- electron-induced loss of a singly charged fluorine cation from gas-phase BHFCl leaving neutral BHCl and 2 free electrons: PBE0-D3(BJ)//ωB97X-D3(BJ) (remark: not checked against measurements) thermochemical threshold at 0 K 24.47 eV
- the gas-phase ion-pair formation e⁻ + S2F2 → SF⁺ + SF⁻ + e⁻, parent molecule: disulfur difluoride: ωB97M-V//ωB97X-D3(BJ) (remark: not checked against measurements) thermochemical threshold at 0 K 11.22 eV
- surface-hydroxylated (0001) α-Al2O3 (areal density of bridging OH = 15.3 nm⁻²), C atom (in CH3Al; bonded to 3 H and Al) of the adsorbed product of the step O-H* + O-AlMe2* → (O)2AlMe* + CH4 (earlier: AlMe3 monomer binds at O-H and loses Me as CH4), surface concentration Γ = 0.73 nm⁻²: r2SCAN ΔSCF on r2SCAN+rVV10 geometries (remark: its lab check passed, but had no case like this; the product may have lower forms) C 1s core-level binding energy (CLBE, from the surface's pre-adsorption vacuum level, aligned to one measured peak) 288.12 eV
- rutile TiO2 with 1 Sr_Ti and 2 H_i per 16-f.u. cell, lowest-energy arrangement identified, unstressed, P1, a ≤ b in the ideal rutile setting, single-domain constant-strain response at 0 K: r2SCAN+rVV10 with PBEsol's Born charges and ε∞ (remark: this method missed its lab check; the rutile cell can't hold a distortion that may lower it; undoped rutile TiO2 comes out much too soft) c-axis relative permittivity between −1 and +1 MV/cm 144, P_ind (1 MV/cm, c axis, stiffer polarity) 12.02 μC/cm², stored energy per unit volume at 1 MV/cm applied along c in the stiffer sense 5.77 J/cm³, polarization change ΔP from 0 to 1 MV/cm along the softer of the ±c directions 13.22 μC/cm², stored energy density at 1 MV/cm along c (softer field polarity) 6.56 J/cm³
- non-crystalline InGaZnO4 carrying 6.9 OH per nm² of surface, surface Ga atom (bonded to 4 O, and to N of the adsorbate; 2.3 Å below the adsorbate-free surface's top heavy atom) beside intact adsorbed NH3, surface concentration Γ = 0.86 nm⁻²: PBEsol ΔSCF on r2SCAN+rVV10 geometries (remark: its lab check passed, but had no case like this; one small patch, and a learned potential made the glass; the surface is metastable, as it has a lower form) gallium 2p3/2 core-electron binding energy shift (ΔCEBE) from the same level in the substrate 0.52 eV
- 3C-SiC [F-43m], Ca on Si's site: r²SCAN (remark: the spin is unsure) Ca site-projected magnetic moment inside the PAW augmentation sphere, defect charge -1 0.07 μ_B
- HCHO adsorbed on Si-terminated ZrSi2(021) (axes c < a < b): detailed balance with unit sticking on optB88-vdW//rev-vdW-DF2 (remark: the same calculation in rev-vdW-DF2 missed its lab check on binding energies) log10(k_d/s⁻¹) for desorption at 200 °C -2.4, log10(k_d/s⁻¹) for desorption at 300 °C 0.9, log10(k_d/s⁻¹) for desorption at 400 °C 3.3
- Ni(PF3)4 on α-cristobalite SiO2(101) with 4.9 single silanols per nm², molecular adsorption, coverage 0.61 nm⁻²: rev-vdW-DF2//r2SCAN+rVV10 (remark: the same calculation in r2SCAN+rVV10 missed its lab check) adsorption energy E_ads (negative = exothermic) -0.57 eV
- gas-phase dissociative ionization e⁻ + SiH3(OEt) → SiH2(OEt)⁺ + H + 2 e⁻: CCSD(T)//ωB97X-D3(BJ) (remark: not checked against measurements) thermochemical threshold at 0 K 10.81 eV
- an O vacancy in amorphous In-Ga-Zn oxide (In:Ga:Zn = 3:1:1), 168-atom sample no. 1: DD-PBE0 (remark: a learned potential made the glass; not checked against measurements) defect level +2/0 below E_C (positive = below the CBM), with each charge state at its minimum-energy site -0.11 eV
- H2S on hydroxylated β-phase Ga2O3(010), 5.8 terminal and 5.8 bridging OH per nm², molecular adsorption, coverage 0.73 nm⁻²: r2SCAN+rVV10 deformation energy of the surface 0.29 eV, E_def(adsorbate) 0.01 eV, ΔE_int of the deformed adsorbate and slab -0.92 eV, nonlocal dispersion component of E_ads -0.21 eV, ΔZPVE upon adsorption 0.08 eV, highest harmonic vibrational frequency of the adsorbate 2685 1/cm
- *CH2C(CH2)O + *O → *CH2C(CH)O + *OH on Ru(10-15): harmonic transition-state theory on r2SCAN+rVV10//rev-vdW-DF2 (remark: the same calculation in rev-vdW-DF2 missed its lab check on barriers) lg(k_f/s⁻¹) at 200 °C, site-normalised, unit coverages -4.1, lg(k_f/s⁻¹) at 300 °C, site-normalised, unit coverages -1.1, lg(k_f/s⁻¹) at 400 °C, site-normalised, unit coverages 1.1, log10 of the reverse rate coefficient in s⁻¹ per surface site at 300 °C, for unit coverages of the reacting species -0.7
- gas-phase reaction WCl5(SMe) → WCl5 + SMe: a collision-limit estimate on r2SCAN-D4//PBE0-D3(BJ) (remark: not checked against measurements; spin-orbit coupling is treated only roughly) log10 of an upper bound on the high-pressure rate constant in s⁻¹ at 200 °C 0.8, log10 of an upper bound on the high-pressure rate constant in s⁻¹ at 300 °C 3.8, log10 of an upper bound on the high-pressure rate constant in s⁻¹ at 400 °C 5.9
- cubic yttrium oxide, V_Y, charge 0, spin 1/2, on the Y site with 6 O at a mean 2.28 Å, about C2 symmetry, nucleus: Y with 6 O at 2.19 to 2.61 Å, 2.61 Å from the atom with the most spin, mean of 2 alike: r2SCAN on HSE06 geometries (remark: the isotropic part lacks core polarization) isotropic part of the ⁸⁹Y hyperfine tensor 1.91 MHz, Y-89 axial HFCC b (A∥ = a_iso + 2b) -0.17 MHz
- Cl-terminated Si(100)-(2×1), one Cl per dimer atom, etch step (*Ge)2(*GeCl)SiCl → the surface without it + SiCl2(g) (SiCl2 leaving, with its neighbour's Cl; Ge in place of three of the site's Si neighbours), 1.18 nm² surface cell: transition-state theory on RPBE//r2SCAN+rVV10 (remark: r2SCAN+rVV10 missed its lab check on barriers; for the first to leave a perfect terrace; the products lie above the transition state) log10(k [s⁻¹]) of the activated step at 25 °C -42.8, log10(k [s⁻¹]) of the activated step at 250 °C -18.1, log10(k [s⁻¹]) of the activated step at 600 °C -5.0
- shorted FeCAP made of (001)-oriented Pca21 Hf0.5Zr0.5O2 and (0001)-oriented, titanium-terminated TiB2 electrodes, 8 cation layers thick, ordered alloy, AlB2-type TiB2 strained to match the film, abrupt interfaces, single domain, polarization relative to cubic fluorite: LDA on r2SCAN+rVV10 geometries (remark: not checked against measurements; a band edge is near the Fermi level in r2SCAN+rVV10, so carriers may spill into the film) out-of-plane internal field E_int in the film (positive if parallel to the polarization) -2.5 MV/cm
- Nb3Si2 [P4/mbm], crystal structure from r2SCAN: HSE average carrier speed at the Fermi level 5.17 ×10⁵ m/s
- polar Pca2₁ phase of HfO2 with 6.25 cat.% Sr and compensating vacancies on 3.12% of O sites, the Sr filling adjacent cation planes perpendicular to b in turn, uniform P → −P switching, polar ↔ spacer layer conversion, unstressed Hf30Sr2O62 cell: GGA-PBEsol (remark: not checked against measurements) barrier height for polarization switching 89.6 meV per formula unit, ΔE between final and initial polarization states, E_final − E_initial, with dopants kept on their original sites 43.6 meV per formula unit, P_s along c (ΔP/2) 44.4 μC/cm²
- a-In-Ga-O (cation ratio In:Ga = 3:1), O atom (bonded to 3 In and 1 Ga; 2.68 Å from the defect) at an O vacancy holding two H (charge +2; as one H on metal and a hydroxyl; the missing O was bonded to 2 In and 2 Ga; nearest metals Ga at 2.0 Å, In at 2.2 Å, Ga at 2.2 Å, In at 2.7 Å and Ga at 3.4 Å): r²SCAN (remark: not checked against measurements; a learned potential made the glass; without the cell's charged background, about 0.2 eV higher per unit of positive charge; with the core hole its sign may differ) initial-state contribution to the O 1s binding energy shift from the average over O atoms in the defect-free film 0.42 eV, initial-state contribution to the O 1s binding energy shift, referenced to the same atom with no defect present 0.41 eV
- SiHCl3 adsorbed on Mo(110)-(2×1)-O with 0.5 ML O in threefold hollows, coverage 0.89 per nm², reacted: split into SiHCl2 (on O) and Cl (on Mo), 1 Si-Cl bond opened: r2SCAN+rVV10 (remark: not checked against measurements; other products may be lower) reactive adsorption energy relative to the gas-phase molecule (negative = exothermic) -2.03 eV
- a shorted capacitor of wurtzite Ga0.67Sc0.33N (0001) between N-ended MoN(0001) electrodes, 8 cation planes thick, ordered alloy with zigzag chains of the rarer cation, NiAs-type MoN strained to fit the film, abrupt single-domain model: PBEsol with a finer k-mesh on r2SCAN+rVV10 geometries (remark: the same calculation in r2SCAN+rVV10 missed its lab check; an electrode reconstructed; includes any change in the interface's bonding) switching-induced shift of the electron injection barrier (P away from minus toward the electrode) 0.21 eV
- monoclinic HfO2(010) sandwiched between TiN(001) electrodes, O atom (bonded to 1 Ti at 2.25 Å and 4 Hf at 2.27 to 2.50 Å; 2.2 Å into the monoclinic HfO2(010) from the electrode's outer plane) in a stack: LAK ΔSCF on r2SCAN geometries (remark: atoms' shifts narrowly missed their lab check; one small model of the interface; the stack has a lower, rebuilt form; the shift's zero is unsure by a few tenths of an eV) O 1s binding energy shift relative to the average in monoclinic HfO2(010) at 3 to 5.5 Å from the metal 0.07 eV
- reaction Nb(N(CH3)2)2* → Nb(CH3NCH2)(N(CH3)2)* + H* on Si-terminated NbSi2(10-12): RPBE//rev-vdW-DF2 (remark: this method puts whole depositions too far uphill) reaction energy at infinite separation of the adsorbed species 0.11 eV
- gaseous CH3N(CH3)CHCH2: PBE0-D3(BJ) dipole moment μ 1.58 D, HOMO level -5.69 eV, calculated energy gap between the HOMO and LUMO 5.49 eV, ZPE 329.9 kJ/mol, molar entropy in the standard state at 298 K 325 J/(mol K)